Calculated properties

Ge at the Σ11 (113)[1-10] symmetric tilt grain boundary in fcc Ir (substituting for Ir 1.3 Å from the boundary plane, one solute atom per 0.86 nm²) was studied in DFT (r2SCAN) (remark: this method missed its lab check), where its solute binding energy relative to a substitutional site in bulk Ir, negative if bound equals -0.57 eV.